Computed values

| Formula | Symmetry | System | Functional | Remark | ⁶⁹Ga A-tensor eigenvalue of least magnitude [MHz] | ⁶⁹Ga principal hyperfine coupling constant (second largest in magnitude) [MHz] | ⁶⁹Ga A-tensor eigenvalue of largest magnitude [MHz] |
|---|---|---|---|---|---|---|---|
| wurtzite GaN | P63mc | As on N's site next to Li on Ga's site, charge +1, spin 1/2, about C1 symmetry, nucleus: Ga with 4 N at 1.91 to 2.26 Å and 1 Li at 2.51 Å, 4.02 Å from the atom with the most spin | HSE | a lower, rearranged state exists; the isotropic part lacks core polarization | 12.3 | 12.4 | 18.6 |
| cubic GaP | - | hafnium atom occupying a gallium lattice site (Hf_Ga), charge 0, spin 1/2, about D2 symmetry, nucleus: Ga with 4 P at 2.35 to 2.36 Å, 7.74 Å from the atom with the most spin, mean of 4 alike | HSE | the isotropic part lacks core polarization | 9.02 | 9.11 | 10.2 |
| beta-Ga2O3 | C2/m | Mn on Ga's site, charge -1, spin 5/2, on the Ga site with 6 O at a mean 2.00 Å, about Cs symmetry, nucleus: Ga with 4 O at 1.80 to 1.87 Å, 3.37 Å from the atom with the most spin, mean of 2 alike | HSE | the isotropic part lacks core polarization | 7.85 | 8.43 | 9.65 |